Simulation summary

compound, symmetry, case, theory, remark, result
the reaction C2H2* + O* → CHC* + OH* on Co(0001), -, -, RPBE//rev-vdW-DF2, -, E_act vs. separately adsorbed reactants 1.48 eV
α-cristobalite SiO2(101) with 4.9 single silanols per nm², -, "Al atom (in C6H19AlHfN3O2; bonded to 2 O, and to 2 O of the surface) of the adsorbed product of the step Al-O-H* + Hf(NMe2)4 → Al-O-Hf(NMe2)3* + HNMe2 (earlier: AlMe3 monomer binds at O-H and loses Me as CH4, then H2O replaces the grafted group's Me with OH, releasing CH4 (twice)), coverage 0.61 per nm²", HSE06 ΔSCF on r2SCAN+rVV10 geometries, "its lab check passed, but had no case like this; its calibration, in a metal, may not carry over; the product may have lower forms", "Al 2p3/2 BE (vs. E_vac of the adsorbate-free surface, one-point calibration to experiment) 79.99 eV"
orthorhombic B6Ta5, Cmmm, -, optB88-vdW//rev-vdW-DF2, not checked against measurements, formation energy per atom -0.7 eV per atom
cubic Ir, Fm-3m, "in biaxial tension in (111), equal strains in the plane, free along its normal", r2SCAN, past the first instability in r2SCAN, interatomic distance of the Ir-Ir neighbours stretched most by the load at 8% biaxial strain 2.935 Å; interatomic distance of the Ir-Ir neighbours stretched most by the load at 10% biaxial strain 2.990 Å; interatomic distance of the Ir-Ir neighbours stretched most by the load at 12% biaxial strain 3.044 Å; interatomic distance of the Ir-Ir neighbours stretched most by the load at 13% biaxial strain 3.072 Å; interatomic distance of the Ir-Ir neighbours stretched most by the load at 14% biaxial strain 3.098 Å; interatomic distance of the Ir-Ir neighbours stretched most by the load at 16% biaxial strain 3.153 Å
surface-hydroxylated (0001) α-Al2O3 (areal density of bridging OH = 15.3 nm⁻²), -, "surface Al atom (bonded to 5 O; 1.4 Å below the adsorbate-free surface's top heavy atom) beside the adsorbed product of the step O-MoF5* + H2O → O-MoF4(OH)* + HF (earlier: MoF6 binds at O-H and loses F as HF), coverage 0.73 per nm²", HSE06 ΔSCF on r2SCAN+rVV10 geometries, "its lab check passed, but had no case like this; the product may have lower forms", Al 2p3/2 core-level shift with respect to the substrate line 0.57 eV
V_O + 2H near the interface of a-Al2O3 on bixbyite In2O3(001), -, 7.3 Å into the bixbyite In2O3 from interface 1, HSE06, one site in one model; the passivant doesn't stay bonded at the defect, net spin polarization N↑ − N↓ in charge state +4 0.00 Bohr magnetons
molecular O2 at an interstitial site in a-InGaZnO4 generated with a cooling rate of 270 K/ps, -, "at a site beside a void where it rests at charge 0 as a triplet O2 molecule, with O bonded to In at 2.57 Å, and O bonded to no metal, Fermi level at the conduction band minimum, against O2 gas", HSE06, "a learned potential made the glass; not checked against measurements, and a related check on crystals missed; without dispersion; one site in one model", charged-state formation energy (q = 0) 0.52 eV; charged-state formation energy (q = -1) -0.25 eV; charged-state formation energy (q = -2) -0.52 eV
2H-MoS2, -, Pt replacing Mo (Pt_Mo), HSE06, "spin-orbit coupling matters here, and is left out; less sure for a partly filled d or f shell", acceptor ionization energy (0/−) 0.64 eV; E_CBM - E(0/−) 0.81 eV
SiO2 on (001) silicon, -, "O atom (bonded to 2 Si at 1.62 Å with an angle of 132°; 3.8 Å from the defect's centre; 3.0 Å into the amorphous SiO2 from the interface) at a Si dangling bond (backed by three Si, a model of the Pb1 centre) with added Cl (charge 0; at the interface) in a stack", r2SCAN ΔSCF on HSE06 geometries, atoms' shifts narrowly missed their lab check; one small model of the interface, change in the same atom's O 1s binding energy on introducing the defect -0.14 eV
perovskite SrTiO3 with 1 Sr replaced by Ba in a supercell of 4 formula units, -, "(111) film at 0% biaxial strain, space group Pm, pseudocubic axes a ≤ b ≤ c", PBEsol on r2SCAN+rVV10 geometries, not checked against measurements; for one orientation of the dopants, mean Born effective charge Z*aa of Ba 2.73 e; average Born effective charge of Ba along the b axis 2.76 e; mean barium Born dynamical charge along c 2.76 e; mean Born effective charge Z*aa of Sr 2.57 e; average Born effective charge of Sr along the b axis 2.57 e; mean strontium Born dynamical charge along c 2.57 e
Ge-H cleavage reaction between F⁻(aq) and the Ge(SiH3)F2-H cluster model of SiGe, -, "3 further explicit waters, etchant at 1 mol/L, associative path", LC-ωPBE-D3(BJ)/SMD//B3LYP-D4, "this method missed its lab check; no saddle was found, so a constrained structure stands in for it; in ωB97M-V/SMD it lies below a neighboring minimum, so is no barrier from that side", free energy of the Ge–F bond-forming transition state TS1 relative to the isolated reactants at 25 °C 33.6 kJ mol⁻¹
isolated Ne⁰–Mg⁰ atom pair, -, "lowest electronic state found, relative to the separate atoms", scalar-relativistic r2SCAN, not checked against measurements, interatomic potential energy U(r) at r = 0.8 Å 90.28 eV; interatomic potential energy U(r) at r = 0.9 Å 54.59 eV; interatomic potential energy U(r) at r = 1 Å 32.79 eV; interatomic potential energy U(r) at r = 1.1 Å 19.86 eV; interatomic potential energy U(r) at r = 1.2 Å 12.20 eV; interatomic potential energy U(r) at r = 1.3 Å 7.645 eV